Simulation summary

Crystal, Case, Functional, Force pulling the GeH back (at 10.6 fs) [eV/Å], Force pulling the GeH back (at 22.31 fs) [eV/Å], Force pulling the GeH back (at 35.15 fs) [eV/Å], Force pulling the GeH back (at 50.46 fs) [eV/Å], Force pulling the GeH back (at 70.26 fs) [eV/Å], Force pulling the GeH back (at 92.3 fs) [eV/Å]
"Ge(110), with one H on each top Ge atom", "recoil ejection of GeH from the surface, kick along the outward normal to the group GeH as a whole, which has 3 Ge-Ge bonds to the surface and whose Ge lies 1.26 Å below the highest atom, 1.36 nm² cell at 0 K, one trajectory after a recoil of 8.827 eV", r²SCAN molecular dynamics, 2.58, 3.41, 3.20, 2.77, 1.74, 1.58